MgPd3Au3 in P63/m, substitutional Ag impurity at the Pd site (Ag_Pd), sublattice concentration 1/12 by rMS-RPBEl → density of states within about 0.4 eV of the Fermi level 0.350 states/eV per atom
Ir3InAl2 in P4/mmm by PBEsol → volume 14.4 Å³ per atom
Nb2Mn3Al in P63/mmc by PBEsol (remark: without LO-TO splitting) → highest zone-center phonon 449 cm⁻¹
PdNi3 in R-3m, (10-10) surface, 3.7 Å film by PBEsol → work function 4.99 eV
trirutile Ta2VO6 by HSE06 (remark: not the ground state) → theoretical widest gap near the Fermi level 1.266 eV, theoretical gap between filled and empty levels 1.266 eV, largest spin moment on one atom 2.550 μB
MgScPt6 in P4/mmm by HSE06 → density of states within about 0.4 eV of the Fermi level 0.579 states/eV per atom
TiPd2Sb in P4/mmm, substitutional As impurity at the Sb site (As_Sb), sublattice concentration 1/8 by HSE06 → density of states within about 0.4 eV of the Fermi level 0.430 states/eV per atom
β-MoGe2 in I4/mmm, Sc substituting for Ge, 1 in 18 by rev-vdW-DF2 (remark: doubtful: it includes the strain energy of another functional's geometry) → substitution energy -0.65 eV
BeZn3Se4 in R3m, (11-20) surface, 5.8 Å film by r2SCAN+rVV10 → electron affinity 3.64 eV
LiLaPtSn in F-43m, substitutional Ag impurity at the Pt site (Ag_Pt), sublattice concentration 1/8 by rev-vdW-DF2 (remark: doubtful: it includes the strain energy of another functional's geometry) → substitution energy 1.70 eV
Hf6TiC7 in R-3m by PBEsol (remark: doubtful: it relaxed to a cell whose proportions differ from the given one's by over 8%) → density of states within about 0.4 eV of the Fermi level 0.153 states/eV per atom
Sr2PdNi3Ge4 in C222, substitutional As impurity at the Ge site (As_Ge) (site 1 of 3), sublattice concentration 1/12 by PBEsol → lattice constant a 5.963 Å, lattice constant b 5.973 Å, lattice constant c 9.771 Å, mean distance from the doped site to its 4 nearest neighbours 2.402 Å, change in volume per atom 0.049 %
AuAl(1 0 1) surface in P4/nmm, 8.8-Å-thick slab by LDA → work function 4.50 eV
ZrIBr2 in Cmcm by HSE06+D3(BJ) (remark: doubtful: the cells may differ in a second way, such as a distortion that only some of them made, so their differences needn't come from the stated change) → density of states within about 0.4 eV of the Fermi level 0.136 states/eV per atom
Ag4Al5 in P-1, substitutional Li impurity at the Ag site (Li_Ag) (site 1 of 2), sublattice concentration 1/16 by PET-MAD-S 1.6 (machine-learned potential) → substitution energy -0.38 eV
Mn4Al3GaGe4 in I4mm by PBEsol → bulk modulus 138 GPa